First-principles data

formula; symmetry; case; method; remark; result
Ti2AlC; P63/mmc; B trapped at a vacancy of Al, B next to 4 Al and 4 Ti; PBEsol on rescaled r²SCAN geometries; not checked against measurements; "E_b of interstitial B to the vacancy (no ZPE, E_b > 0 for attraction) 0.90 eV; zero-point-corrected vacancy binding energy E_bind of interstitial B (ZPE from r2SCAN, positive when binding is favorable) 0.93 eV"
ordered In0.125Al0.875N; Cm; Cr(In), ordered structure, atoms exchanged with the bulk elements; HSE; "a hybrid suits this metal reservoir poorly; not checked against measurements"; "E_form (E_F at midgap) -0.92 eV; ground-state defect charge for E_F − E_V = E_g/2 1 e; E_form at the VBM (q = +2) -3.29 eV; E_form at the VBM (q = +1) -3.20 eV; E_form at the VBM (q = 0) -0.68 eV; E_form at the VBM (q = -1) 2.87 eV"
w-Al0.75Sc0.25N with Be at 6.25% of the metal sites and charge-balancing vacancies at 2.08% of the N sites; -; zero stress, one Al33Sc12Be3N47 special quasirandom structure (SQS); HSE; this method missed its lab check; calculated band gap (counting any defect levels) 3.53 eV
clean Si(100)-p(2×2) surface with asymmetric dimers; -; "surface Si atom (bonded to H and 3 Si, and to Al of the adsorbate; 0.4 Å below the adsorbate-free surface's top heavy atom) beside intact adsorbed AlHMe2, surface coverage 0.85 nm⁻²"; r²SCAN ΔSCF on r²SCAN+rVV10 geometries; "its lab check passed, but had no case like this; at best metastable, as a reacted form is lower"; "Si 2p3/2 binding energy (referenced to the vacuum level of the adsorbate-free surface, calibrated to one measured line) 105.16 eV; XPS chemical shift of Si 2p3/2 from the substrate component 0.91 eV; Si 2p3/2 XPS shift due to initial-state effects, measured from the substrate's own peak 0.85 eV; final-state (screening) contribution to the Si 2p3/2 binding energy shift from the substrate line 0.06 eV"